Simulation summary

[PBEsol with a finer k-mesh on r2SCAN+rVV10 geometries] a shorted capacitor of tetragonal (P4mm) KNbO3 (001) between Al(001) electrodes, 17 cation planes thick, ending in KO, fcc Al strained to fit the film, abrupt single-domain model (remark: the same calculation in HSE06 missed its lab check; an electrode reconstructed; sensitive to the k-mesh; carriers spilled into the film in r2SCAN+rVV10, so barriers and fields reflect a pinned band edge, not the interface): electron barrier (interface that the polarization points away from) = -0.09 eV, electron barrier (interface that the polarization points toward) = -0.41 eV, hole barrier (interface that the polarization points away from) = 1.63 eV, hole barrier (interface that the polarization points toward) = 1.94 eV
[r²SCAN] a-InGaZnO4 (cooling rate 270 K/ps), In atom (neighbours O at 2.07, 2.13, 2.21, 2.29, 2.39 and 2.51 Å; nearest metal Ga at 3.08 Å; 4.06 Å from the defect) at an O vacancy (charge +1; the missing O was bonded to 2 In and 1 Ga; nearest metals Ga at 1.3 Å, In at 2.3 Å, In at 3.0 Å, Zn at 3.1 Å and Zn at 3.6 Å) (remark: a learned potential made the glass; it may ionize in a larger cell; this form is never the stable one in HSE06): net s spin on the atom (in its PAW sphere) = 0.008 electrons, net p spin on the atom (in its PAW sphere) = 0.002 electrons, net d spin on the atom (in its PAW sphere) = 0.000 electrons
[r2SCAN+rVV10] single Ne atom on freestanding pristine hexagonal 2L-SiO2, in its well within the opening: distance from the sheet's mid-plane = 0.00 Å, Bader charge of Ne = -0.02 e, shortest distance from the guest Ne to the sheet's O = 3.05 Å, shortest distance from the guest Ne to the sheet's Si = 3.44 Å, widening of the opening (mean in-plane move of the nearest atoms away from the guest) = 0.00 Å, largest displacement of an atom of the sheet = 0.02 Å
[GGA-PBEsol] L12 Pt3Y (Pm-3m), r2SCAN-relaxed structure: product ρλ of resistivity and mean free path (constant mean free path) = 10.6 ×10⁻¹⁶ Ω m²
[r2SCAN on r2SCAN+rVV10 geometries] pristine (0001) facet of α-phase Al2O3, surface O atom (bonded to 2 Al, and to W of the adsorbate; 0.3 Å above the adsorbate-free surface's top heavy atom) beside reacted WF6 (split into F4W (on Al and O) and 2 × F (on Al)), adsorbed at an areal density of 0.73/nm² (remark: other products may be lower; less sure, as electrons probably drifted into a level that the hole pulls down): Bader charge of O (with the core hole, counting its charge) = -0.81 e
[HSE06 ΔSCF on r2SCAN+rVV10 geometries] Si(100)-(2×1), with one Cl on each dimer atom, surface Si atom (bonded to Cl and 3 Si; 3.2 Å below the adsorbate-free surface's top heavy atom) beside intact adsorbed RuO4, coverage 0.85 per nm² (remark: its lab check passed, but had no case like this; at best metastable, as a reacted form is lower; a bond of the surface opens): core-level Si 2p3/2 binding energy (from the vacuum level of the adsorbate-free surface, calibrated to one measured line) = 105.92 eV, core-level Si 2p3/2 binding-energy shift (relative to the substrate's own line) = 0.85 eV
[ωB97M-V//ωB97X-D3(BJ)] the gas-phase dissociation AsH(vinyl)⁻ → AsH⁻ + C2H3 (remark: not checked against measurements): dissociation energy at 0 K = 3.19 eV
[RPBE//rev-vdW-DF2] SiH2Cl2_ad → SiH2Cl_ad + Cl_ad on TiSi2(021) (C49 phase, Si termination, axes b > c > a) (remark: not checked against measurements): reaction energy (each species adsorbed separately) = -0.82 eV
[PBE0-D3(BJ)//ωB97X-D3(BJ)] gas-phase dissociative electron attachment e⁻ + Mo(iPrCp) → Mo + iPrCp⁻ (remark: not checked against measurements): thermochemical threshold energy at 0 K = 0.49 eV
[B3LYP-D4/C-PCM] second intermediate in the aqueous cleavage of the Ge-Ge bond of GeH3-GeH3 (a cluster model of germanium) by F⁻, 3 further explicit waters, etchant at 1 mol/L, direct path with no adduct; at this point: with the bond broken and a new group on the center: Ge-Ge distance (bond to the leaving group) = 4.344 Å
[binary-encounter-Bethe (BEB) theory on Hartree-Fock orbitals with an ωB97M-V threshold] gaseous Mn(O2CH)2, name: bis(formato)manganese (remark: not checked against measurements; Hartree-Fock's electronic state may differ from DFT's): peak total electron-impact ionization cross section = 11.7 Å², electron energy at the peak of the ionization cross section = 101 eV
[r2SCAN+rVV10] the 180° domain wall on (21-30) in wurtzite BeO, an IDB* with a kink every 2½ cells, whose step moves those kinks, at +4% biaxial strain across the polar axis (remark: this method missed its lab check): expansion across the wall = 3 pm